First-principles data

Crystal; Space group; System; Functional; VBM depth below vacuum [eV]
HgWO₄ (001) surface; C2/c; terminated by a half layer of Hg, with 2 O beneath, from the bulk band edges; DFT-HSE06; 8.0
Rb₃Au₃Sb₂ (0001) surface; R-3m; terminated by a half layer of Rb, with Sb beneath, from the bulk band edges; r2SCAN+rVV10; 2.9
orthorhombic LaInO₃ (100) surface; -; terminated by 2 O, with LaO beneath, from the bulk band edges; DFT-r2SCAN; 6.1
IrSbS (001) surface; Pca2₁; S-terminated, with Ir beneath, from the bulk band edges; DFT-r2SCAN; 5.5
Ba₃Si₄P₆ (001) surface; P2₁/m; terminated by 2 P, with Ba beneath, from the bulk band edges; DFT-HSE06; 4.6
Ba2GeSe4; P21/m; (010) surface, ending in Se over Ba2GeSe2, from the bulk band edges; r2SCAN+rVV10; 5.6
YSc₃O₆ (10-1) surface; P2₁/m; ScO-terminated, with O beneath, from the bulk band edges; DFT-HSE06; 7.7
CaTi2O4-type MgCr₂O₄ (001) surface; -; MgO-terminated, with O beneath, from the bulk band edges; DFT-HSE06; 7.0
Mg₂GeO₄ (110) surface; Fd-3m; terminated by a half layer of MgO₂, with MgGeO₂ beneath, from the bulk band edges; DFT-HSE06; 8.7
Cs2ZnCl4; Pnma; (100) surface, ending in Cs over 2 Cl, Cl, Zn and Cs, from the bulk band edges; r2SCAN+rVV10; 7.1
BaLa₂MnS₅ (101) surface; I4/mcm; terminated by a half layer of S, with S and La beneath, from the bulk band edges; DFT-r2SCAN; 5.4
rutile-type CaCl₂ (110) surface; -; Cl-terminated, with Ca₂Cl₂ beneath, from the bulk band edges; DFT-HSE06; 8.9